Computed values

Calculations on Ba2CaCu2O8Tl2 (space group I4/mmm) (+0.8% uniaxial strain along [100]) with WC yield a density of states within about 0.4 eV of the Fermi level of 0.161 states/eV per atom. With r2SCAN, we obtain for Sn2Ti (space group Fddd) a density of states within about 0.4 eV of the Fermi level of 0.665 states/eV per atom, a shear modulus (Hill average) of 37.21 GPa, a Young's modulus (Hill average) of 95.05 GPa, a Poisson's ratio (Hill average) of 0.277, a longitudinal speed of sound in a polycrystal of 4.141 km/s and a transverse speed of sound in a polycrystal of 2.299 km/s.